First-principles data

[ωB97X] Gd3FeAlS7 (space group P63), neutral F interstitial, 24-atom cell (remark: doubtful: the run may have ended in a false, metastable or unconverged electronic or spin state): calculated largest spacing between adjacent energy levels near the Fermi level = 6.109 eV, calculated ε(lowest unoccupied) − ε(highest occupied) = 6.109 eV, total spin moment per cell = 43 μ_B
[DFT-HSE06] CuBC4N4 (space group P-43m), Bi substituting for Cu, 1 in 4: calculated largest spacing between adjacent energy levels near the Fermi level = 2.038 eV, calculated ε(lowest unoccupied) − ε(highest occupied) = 1.942 eV
[vdW-DF2] tetragonal CoBa2Si2O7: calculated largest spacing between adjacent energy levels near the Fermi level = 0.977 eV, calculated ε(lowest unoccupied) − ε(highest occupied) = 0.977 eV
[r²SCAN+rVV10] Zn2Pb3S5 (space group No. 12), neutral H_i, 30-site supercell: calculated largest spacing between adjacent energy levels near the Fermi level = 0.854 eV, calculated ε(lowest unoccupied) − ε(highest occupied) = 0.000 eV
[r²SCAN+D3(BJ)-ATM] Cu3BaO4 (space group No. 65): calculated largest spacing between adjacent energy levels near the Fermi level = 0.484 eV, calculated ε(lowest unoccupied) − ε(highest occupied) = 0.484 eV
[DFT-HSE06] VCr3MgS8 (space group No. 160), Sn_Cr, site fraction 1/6: calculated largest spacing between adjacent energy levels near the Fermi level = 1.066 eV, calculated ε(lowest unoccupied) − ε(highest occupied) = 1.066 eV, total spin moment per cell = 16 μ_B, largest on-site spin moment = 3.052 μ_B
[DD-r²SCANH] WMo2Se2Te4 (space group P-6m2): calculated largest spacing between adjacent energy levels near the Fermi level = 0.783 eV, calculated ε(lowest unoccupied) − ε(highest occupied) = 0.783 eV
[DSH] GaAl5As6 (space group P-4m2), neutral As-on-Al antisite (site 1 of 3), 48-atom cell: calculated largest spacing between adjacent energy levels near the Fermi level = 0.418 eV, calculated ε(lowest unoccupied) − ε(highest occupied) = 0.323 eV